{"compound": "TaNb3Au2", "space_group": "Imma", "method": "DFT-HSE06", "calculated VBM–CBM gap [eV]": 0.0}
{"compound": "Rb4KF5", "space_group": "I4/mmm", "system": "(100) surface, 3.9 Å film", "method": "HISS+SOC", "calculated VBM–CBM gap [eV]": 7.2}
{"compound": "intermetallic MgIn2", "space_group": "#15", "system": "(001)-oriented surface, 20.6 Å film", "method": "DFT-HSE06", "calculated VBM–CBM gap [eV]": 0.0}
{"compound": "intermetallic Mg2NiCu", "space_group": "#225", "system": "(110)-oriented surface, 8.7 Å film", "method": "r²SCAN+rVV10", "calculated VBM–CBM gap [eV]": 0.0}